[DFT (r2SCAN)] tetragonal SrTiO₃ in I4/mcm, Ni_Ti center, charge 0, atom: Sr with 12 O at 2.68 to 2.87 Å and 1 Ni at 3.33 Å, 3.3 Å from the defect: net Bader charge on Sr in the ground state = 1.63 e, change in Sr Bader charge relative to the perfect crystal = 0.00 e
[r²SCAN+rVV10] one Sr atom on free-standing monolayer 1H-MoS2 with Re in place of one Mo, where it lands: q_Bader(Sr) = 1.57 e, Hirshfeld magnetic moment of Sr = 0.01 μB, total magnetic moment = 1 μB, nearest-neighbor Sr–S distance = 2.76 Å, nearest-neighbor Sr–Mo distance = 3.50 Å